Computed values

Formula & Symmetry & Functional & Nearest neighbours (Mn–O) [Å] & Nearest neighbours (Bi–O) [Å] & Nearest neighbours (Ca–O) [Å] \\
\hline
monoclinic CaBiMnO5 & P2_1/c, #14 & r2SCAN+U & 1.67 & 2.12 & 2.31 \\